Compound & Functional & Mean carrier speed at the Fermi energy [10⁵ m/s] \\
\hline
NaCl-type AgF & PBEsol & 2.144 \\